Computed values

Calculations on MoN₆W₅ [P3m1, trigonal] with AM05 yield a volume of 11.5 Å³/atom.